bare Co(0001), ordered monolayer of the carboxylic acid C12H25NO2 (R-COOH → RCOO* + ½ H2, R = 11-aminoundecyl), 5.44 molecules per nm², 2 per cell; BEEF-vdW on rev-vdW-DF2 geometries (remark: this kind of calculation missed its lab check; such changes were mostly too negative); work function change upon coating: -2.12 eV
α-cristobalite SiO2(101) with 4.9 single silanols per nm², band of the bend of CH bonded to two C and Ru (mixed with the C-C stretch of CH bonded to two C and Ru; the 4th highest in wavenumber of 5 such; one mode per cell) at the reacting site before the step O-Ru(C5H5)* + H2O → O-Ru(OH)* + CpH (earlier: RuCp2 binds at O-H and loses Cp as CpH), 1.6 nm² cell; PBEsol (remark: not checked against measurements; rough, from few k-points); total in-plane IR intensity per cell (both components added): 8.1 km/mol
V2AlC in No. 194, Ag(V) center; r2SCAN; local magnetic moment on Ag: 0 μ_B; relaxation volume: 6.9 Å3; d_min(Ag-C): 2.35 Å; d_min(Ag-Al): 2.53 Å; d_min(Ag-V): 2.92 Å
wurtzite AlN(0001) thin-film capacitor with its top and bottom Pt(111) electrodes shorted together, 8 cation planes thick, fcc Pt strained to fit the film, abrupt single-domain model, with 1/3 N added for each outermost cation at its top interface, polarized toward the top interface, at the interface that the polarization points away from; r2SCAN+rVV10 (remark: not checked against measurements; an electrode reconstructed); interfacial N–Pt contact density (N in the film, Pt in the electrode): 12.0 per nm²; shortest distance from a film nitrogen atom to an electrode platinum atom: 2.15 Å; average contact length d_avg from nitrogen in the film to platinum in the electrode: 2.16 Å; interfacial Al–Pt contact density (Al in the film, Pt in the electrode): 28.0 per nm²; shortest distance from a film aluminum atom to an electrode platinum atom: 2.82 Å; average contact length d_avg from aluminum in the film to platinum in the electrode: 3.00 Å
CH3OH* dissociation to CH2OH* and H* on Rh(111) with 1.9 preadsorbed methylcyclopentadienyl groups per nm², 1.57 nm² cell; r2SCAN+rVV10//rev-vdW-DF2 (remark: not checked against measurements; the slab's lower magnetic state isn't used); energy of reaction with all species adsorbed separately: -0.26 eV
gaseous Rh(EtCp)(C2H4), name: (ethylcyclopentadienyl)(ethylene)rhodium; binary-encounter-Bethe (BEB) theory on G0W0 levels//ωB97X-D3(BJ) (remark: not checked against measurements); rate coefficient for ionization by electron impact (Maxwell–Boltzmann distribution, k_BT_e = 2 eV): 2.1e-15 m³/s; rate coefficient for ionization by electron impact (Maxwell–Boltzmann distribution, k_BT_e = 3 eV): 1.2e-14 m³/s; rate coefficient for ionization by electron impact (Maxwell–Boltzmann distribution, k_BT_e = 5 eV): 5.7e-14 m³/s; rate coefficient for ionization by electron impact (Maxwell–Boltzmann distribution, k_BT_e = 10 eV): 2.5e-13 m³/s
InGaZnO4 in No. 10, F(i)-Al(Ga) pair, with its cations ordered, net spin 2 μB at charge +1 and 1 μB at charge 0; HISS (remark: the same atoms are lower as another defect; from an extrapolated curve; such values missed their lab check); ΔE_rel at q = +1, initial geometry q = 0: 1.31 eV; Huang-Rhys parameter for charge state +1, from the relaxed geometry of charge state 0: 41
bare (100) facet of NiO, etch step NF3(g) → F (on 1 Ni) + NF2 (on 1 Ni) (NF3 breaking its N-F bond), 1.38 nm² cell; HSE06-D3(BJ)//r2SCAN+rVV10 (remark: not checked against measurements; a spin crossing wasn't calculated; no Hubbard U); reaction barrier with respect to the adsorbed reactant: 0.87 eV; E_TS relative to the separated reactants: 0.58 eV; backward reaction barrier: 0.23 eV; effective barrier, defined as the largest rise from any state to a later state: 0.87 eV